First-principles data

According to r2SCAN meta-GGA, SiSn [Pmma] has a distance from Si to its farthest first-shell neighbor of 2.600 Å.

According to r2SCAN+D3(BJ)-ATM, Ca$_{2}$ZnO$_{3}$ [Pnma, orthorhombic] has a formation enthalpy of -2.69 eV/atom.

According to DFT (PBEsol), Cu2InCoSe4 [I-42m] has a formation enthalpy of -0.24 eV/atom.

According to SCAN+rVV10, Ti4Mo [R-3m] has an average volume per atom of 16.5 Å^3/atom.

At the HSE06 hybrid DFT level, SrLaAg2Sb2 [P-3m1] shows an average volume per atom of 27.9 Å^3/atom.

According to HSE06 hybrid DFT, Al$_{4}$N$_{3}$P [P3m1, trigonal] has a minimum optical phonon frequency ω$_{min}$ at the Γ point (imaginary modes negative) of 107.8 cm-1.

According to PET-OMAD-S (machine-learned potential), Ga4NP2As [Pmm2] has an average volume per atom of 18.1 Å^3/atom.

According to DFT (PBEsol), Gd$_{3}$Pd$_{5}$RhIn$_{3}$ [Imm2, orthorhombic] has an average volume per atom of 18.9 Å^3/atom.

According to r2SCAN meta-GGA, Rb$_{2}$CrF$_{4}$ [I4/mmm, tetragonal] has an average volume per atom of 17.6 Å^3/atom.

At the r2SCAN meta-GGA level, MoNiSn [P6$_{3}$/mmc, hexagonal] (fixed NbNiSn cell) shows a DOS near E$_{F}$ (about ±0.2 eV) of 0.561 states/eV per atom, an electron spin polarization in an energy window around E$_{F}$ of 5.17 %, a maximum atom-resolved spin moment of 1.096 μ_B, a direction-averaged ω$_{p}$ of 3.376 eV, an ω$_{p}$ (basal plane) of 3.234 eV and a free-carrier plasma energy in the c direction of 3.644 eV.

At the HSE06 hybrid DFT level, CsCl-type PdAl (-1.2% (001) biaxial strain) shows a calculated energy band gap of 0.00 eV.

According to r2SCAN+D3(BJ)-ATM, In$_{2}$Al$_{2}$N$_{3}$P [Cm, monoclinic] (+1.5% [001] uniaxial strain, lateral dimensions fixed) has a calculated energy band gap of 0.00 eV.